Computed values

Crystal  Space group  Case  Method  Remark  Result
Ti4Mo3  R-3m  (0001) surface, 12.8 Å film  WC  -  E_vac − E_F 3.62 eV
Ba4MnCuSi6  #42  -  r2SCAN  not the ground state  formation energy per atom -0.45 eV atom⁻¹
iron indium selenide (FeIn2Se4)  #82  Cu replacing Fe (Cu_Fe), 1/5 substitution  sX-LDA  -  cell spin magnetic moment 17 Bohr magnetons; highest spin moment of any atom 3.951 Bohr magnetons
AgIr2Cu21  #10  -  HISS  doubtful: it includes the strain energy of another functional's geometry  excess enthalpy over a mechanical mixture of Pmmm AgCu7 and Pmmm IrCu7 13.45 meV/atom
IrPb  Cmcm  -  r2SCAN  -  formation energy per atom 0.18 eV atom⁻¹
PdFe6  #12  -  PBEsol  -  cell volume per atom 11.8 Å3/atom
Si2Te  -  neutral vacant Si site (Va_Si) (next to 2 Si and 2 Te) in a sheet, 24-atom supercell  HSE06  doubtful  E_vac − E_F 4.18 eV
Au6AgSn8  R-3  -  WC  -  density of states within about 0.4 eV of the Fermi energy 0.396 states/eV per atom
TiNi12  #139  Al replacing Ni (Al_Ni) (12-fold site), 1/24 substitution  PBEsol  -  substitution energy E_sub -1.57 eV
Ca2CdAsBi  Cmc21  -  LDA  doubtful: the gap is so narrow that the bands may be inverted  electron effective mass m* 0.06 mₑ
Nb2Ir9Rh  #123  -  r²SCAN+rVV10  -  formation energy per atom -0.40 eV atom⁻¹
MnCu3Al4  #123  (110) surface plane, 4.1 Å thick film  PBEsol  doubtful  degree of spin polarisation around E_F -23.49 %
Ag3In2Sn2  #12  (001) surface plane, 9.6 Å thick film  PBEsol  -  surface formation energy 0.48 J m-2
MnAu5Cu6  #71  (001) surface plane, 11.8 Å thick film  HSE06  -  E_vac − E_F 4.58 eV
LaYNiCu  #216  (110) surface plane, 4.9 Å thick film  optB88-vdW  -  E_vac − E_F 2.08 eV
Mg2NH  Fd-3m  -  mBJ  -  optical absorption threshold at 10 per micron 4.143 eV; reflectance at 589 nm 12.58 %; refractive index n (λ = 589 nm) 2.099; imaginary refractive index (589 nm) 0.004; refractive index n (λ = 193 nm) 2.111; imaginary refractive index (193 nm) 1.136
Mg8Ga2SnPb  #139  -  r2SCAN  -  D_calc 3.779 g/cm³; nearest-neighbor distance averaged over all atoms 2.827 Å; cell length a 6.580 Å; c 13.39 Å; Sn–neighbour distance averaged over the 8 closest atoms 2.918 Å; Pb–neighbour distance averaged over the 8 closest atoms 2.937 Å
arsenic(III) oxide (As2O3)  -  Ge replacing As (Ge_As) (site 2 of 2) in a sheet, 1/8 substitution  LDA  -  ionisation energy 5.73 eV
HfZr3S6  #12  Se replacing S (Se_S) (site 2 of 2), 1/18 substitution  HSE06  doubtful: the cells may differ in a second way, such as a distortion that only some of them made, so their differences needn't come from the stated change  substitution energy E_sub 0.21 eV
WMoS3Se  #8  2D form, 2 monolayers  HSE06+D3(BJ)  doubtful  CBM depth below vacuum 4.65 eV
MgPbSe2  #160  (11-20) surface plane, 10.0 Å thick film  mBEEF  -  ionisation energy 5.18 eV
Pb3SnSSe3  #8  (010) surface plane, 6.4 Å thick film  PBEsol  -  CBM depth below vacuum 4.02 eV
Ti2CrRh2CoAl2  #115  -  PBEsol  doubtful  density of states within about 0.4 eV of the Fermi energy 0.557 states/eV per atom; highest spin moment of any atom 1.675 Bohr magnetons
Ga4Al3InAs4Sb4  #8  -  r2SCAN  -  calculated E_gap 0.00 eV
Na2CdSnS4  #82  (100) surface plane, 12.9 Å thick film  HSE06  -  calculated direct gap E_g,dir 3.003 eV
NaTl3Br4  Cmmm  neutral Tl vacancy (site 1 of 2), 32-atom cell, from the pure elements  MS1  doubtful: it includes the strain energy of another functional's geometry  defect formation energy 1.58 eV
AgCuF6  #148  -  SevenNet-0+D3(BJ) (machine-learned potential)  -  arithmetic mean of the Voigt and Reuss shear moduli 11.23 GPa; Hill Young's modulus E_H 29.22 GPa; single-crystal elastic constant C11 34.89 GPa; single-crystal elastic constant C12 8.04 GPa; single-crystal elastic constant C13 24.38 GPa; single-crystal elastic constant C33 65.54 GPa
Hf3AlN  #63  Ag replacing Hf (Ag_Hf) (14-fold site), 1/18 substitution  PET-OMAD-S (machine-learned potential)  -  substitution energy E_sub 2.34 eV
Pd5Au2Sb  #139  (100) surface plane, 6.1 Å thick film  HSE06  -  density of states within about 0.2 eV of the Fermi energy 0.317 states/eV per atom
Ag2WSe4  #121  2D form, layer number N = 1  HISS  -  calculated direct gap E_g,dir 2.280 eV; hole effective mass (harmonic mean over directions) 0.429 mₑ
InMnF3  #40  -  PBEsol  not the ground state; doubtful: it relaxed to a cell whose proportions differ from the given one's by over 8%  frequency of the lowest Γ-point optical mode (negative values denote imaginary frequencies) 18.08 cm^-1
Ti4CoCu3  #107  (100) surface plane, 10.7 Å thick film  r2SCAN  -  E_vac − E_F 4.27 eV